Calculated properties

Calculations on CrHf3N4 (Pm-3m) with SevenNet-l3i5 (machine-learned potential) yield a lowest optical phonon at the zone centre (negative if imaginary) of -146.4 cm⁻¹. Calculations on WSiC2 (P63mc) (+3% biaxial strain in the (0001) plane) with LDA yield a computed band gap of 0.0 eV. With PBE, we obtain for ZrSn2SiO8 (C2/m) a density of 5.859 g/cm³, a mean distance to the nearest neighbour of 1.923 Å, a lattice constant a of 9.228 Å, a lattice constant b of 6.273 Å, a lattice constant c of 4.747 Å and a β of the conventional cell of 90.78 °. Calculations on Ga3AlN4 (Cmmm) with PBE yield an electron effective mass of 0.23 electron masses. Calculations on WCu (P4/mmm) with PBEsol yield a density of states within about 0.2 eV of the Fermi level of 0.798 states/eV per atom and a mean Fermi velocity of 4.823 10⁵ m/s. Calculations on PtCo2Mn3Ge6 (Cmmm) with optB88-vdW yield a magnetic moment of 0.4 μB per atom. With rSCAN, we obtain for CrTiP (P-62m) (at 15 GPa) a density of states within about 0.2 eV of the Fermi level of 0.452 states/eV per atom. Calculations on PbSrAsI (Pmm2) with rev-vdW-DF2 (remark: without LO-TO splitting) yield a highest zone-center phonon of 175 cm⁻¹. Calculations on GaSbSTe2 (Pm) with PBEsol yield a density of 5.634 g/cm³, a mean distance to the nearest neighbour of 2.575 Å, a lattice constant a of 6.926 Å, a lattice constant b of 4.098 Å, a lattice constant c of 10.31 Å and a β of the conventional cell of 105.3 °. Calculations on AlInSb2 (R3m) (+1.5% biaxial strain in the (0001) plane, other dimensions held) with PBEsol yield a mean distance to the nearest neighbour of 2.729 Å, a shortest distance from In to its first shell of neighbours of 2.811 Å and a longest distance from In to its first shell of neighbours of 2.839 Å. Calculations on NiCo2Pd (P21/m) with r2SCAN yield a magnetic moment of 1.2 μB per atom. Calculations on B1 calcium monotelluride with PBEsol (remark: without LO-TO splitting) yield a highest zone-center phonon of 162 cm⁻¹. Calculations on AlGa2ScO6 (Cm) with SCAN yield an electron effective mass of 0.36 electron masses. With PBEsol, we obtain for Sc2GaAlS6 (R3) (+2% uniaxial strain along [0001]) a volume of 19 Å³ per atom. With PBE, we obtain for WNbCN (P3m1) (+2.4% biaxial strain in the (0001) plane) a volume of 11 Å³ per atom. With vdW-DF-cx, we obtain for Ag3CuPd2Sn2 (Pm) (remark: doubtful: it includes the strain energy of another functional's geometry) a formation energy of -0.2 eV per atom.